Simulation summary

| Formula | Symmetry | System | Functional | Remark | Result |
|---|---|---|---|---|---|
| Ag-Cu-Al compound Ag2Cu3Al | #10 | (0 0 1) surface, film thickness 13.1 Å | LDA | doubtful: it includes the strain energy of another functional's geometry | surface energy γ 1.41 J m⁻² |
| alpha-Ta2C | P-3m1 | Sc substituting for Ta, 1 in 18 | r²SCAN | - | N(E) within ~0.4 eV of E_F 0.298 states/eV per atom |